Calculated properties

rhombohedral Zr5Al2C3 (space group R-3m) by PET-OMAD-S (machine-learned potential) → frequency of the lowest Γ-point optical mode (negative values denote imaginary frequencies) 57.45 cm-1